{"formula": "copper(I) chloride", "case": "two-dimensional structure", "xc": "PET-OMat-S (machine-learned potential)", "lowest optical phonon frequency at Γ (imaginary shown as negative) [cm-1]": 51.36}
{"formula": "Ge₄SnSiN₈", "sg": "R3m, #160", "xc": "r2SCAN", "hole effective mass (harmonic mean over directions) [m0]": 0.731}
{"formula": "FeNiS₄", "sg": "P2/m, #10", "case": "+1% [100] uniaxial strain", "xc": "LDA", "near-Fermi-level density of states (DOS, window half-width ≈ 0.2 eV) [states/eV per atom]": 0.550, "total energy per atom referenced to zero strain [meV atom⁻¹]": 0.816, "applied uniaxial stress (σ > 0 for tension) [GPa]": 2.077}
{"formula": "SnGeSeTe", "sg": "R3m, #160", "xc": "LDA", "C33 [GPa]": 55.81, "C44 [GPa]": 40.07, "Poisson's ratio (Voigt–Reuss–Hill average)": 0.225, "vL (polycrystal) [km/s]": 3.700, "aggregate shear-wave velocity VS [km/s]": 2.203, "Debye characteristic temperature from elastic data [K]": 245.2}